Computed values

Compound, Space group, System, Functional, Result
As2NaSn2, No. 166, "(11-20)-oriented surface, 8.1 Å thick", MACE-MPA-0 (machine-learned potential), surface energy 0.44 J/m²
GaIn2Sb3, No. 156, "(11-20)-oriented surface, 4.5 Å thick", PET-OMAD-S (machine-learned potential), surface energy 0.38 J/m²
CdMgSe2, Pmc21, -, PET-OMat-S (machine-learned potential), formation energy -0.94 eV per atom
barium zinc oxysulfide, No. 63, -, GGA-PBEsol, bulk modulus 68 GPa